First-principles data

Q: What does hybrid DFT (HSE06) give for boron on the carbon site next to phosphorus on the silicon site in 4H-SiC [P6_3mc] (4H polytype, charge +1, spin 1/2, on the quasi-cubic site of C and the quasi-cubic site of Si, about C1 symmetry, nucleus: Si with 3 C at 1.87 to 1.90 Å and 1 B at 2.02 Å, 2.02 Å from the atom with the most spin) (remark: the isotropic part lacks core polarization)?
A: The ²⁹Si HFC A_xx (principal value of smallest magnitude) is 12.1 MHz, the ²⁹Si principal hyperfine coupling constant (intermediate in magnitude) is 13.9 MHz and the ²⁹Si principal hyperfine coupling constant of largest magnitude is -35.8 MHz.